According to r2SCAN+DMFT at 600 K with U = 0.1 eV, J = 0 eV and a fixed double counting, paramagnetic, from the conductivity under 0.5 eV, rhombohedral Al4Co2Mn in R-3m, No. 166 (u: 0.1, j: 0.0, double counting: fixed, kelvin: 600, wavelength: 365) has a plasma energy from the DMFT conductivity integrated up to 0.5 eV of 4.43 eV.
According to r2SCAN+DMFT at 600 K with no U on the anions, paramagnetic, from the conductivity under 0.5 eV, KIr2O6 in P-31m has a plasma energy from the DMFT conductivity integrated up to 0.5 eV of 2.07 eV.